Simulation summary

formula	symmetry	case	functional	remark	result
SrPdGe3	I4mm, tetragonal	crystal structure from r2SCAN	DFT (PBEsol)	-	ρλ along the a axis at constant λ 13.6 ×10⁻¹⁶ Ω m²; product of bulk resistivity and electron mean free path for current along c, with constant mean free path 20.5 ×10⁻¹⁶ Ω m²; resistivity scaling figure of merit ρλ (constant-λ approximation, from orientation-averaged σ) 15.3 ×10⁻¹⁶ Ω m²
CH3NHCCH adsorbed on Al/Co-terminated CoAl(110)	-	-	optB88-vdW//rev-vdW-DF2	the same calculation in rev-vdW-DF2 missed its lab check on binding energies	harmonic free energy of adsorption at 10 Pa and 200 °C -1.79 eV; harmonic free energy of adsorption at 10 Pa and 300 °C -1.51 eV; harmonic free energy of adsorption at 10 Pa and 400 °C -1.24 eV